## a-InGaZnO4 (low density, 5.24 g/cc), Zn atom (bonded to 4 O; 2.97 Å from the defect) at an O vacancy holding two H (charge +2; as one H on metal and a hydroxyl; the missing O was bonded to 1 In, 1 Ga and 1 Zn; nearest metals Ga at 1.6 Å, Zn at 2.0 Å, Zn at 3.0 Å, In at 3.0 Å and In at 3.6 Å)
r2SCAN meta-GGA results
remark: not checked against measurements; a learned potential made the glass; without the cell's charged background, about 0.2 eV higher per unit of positive charge; with the core hole its sign may differ
initial-state Zn 1s core-level binding energy shift relative to the Zn average in the defect-free film: 0.57 eV
initial-state Zn 1s core-level shift (CLS) from the same atom's binding energy in the pristine structure: 0.17 eV